First-principles data

compound; space group; functional; average P-site bond length (4 nearest neighbors) [Å]
In2GaAs2P; Cm, No. 8; r²SCAN; 2.510
ordered GaP0.8Sb0.2; Cm, No. 8; r²SCAN; 2.379
In2AlAs2P; Cm; r²SCAN; 2.512
ordered Ga0.5Al0.5P; Cm, No. 8; r²SCAN; 2.367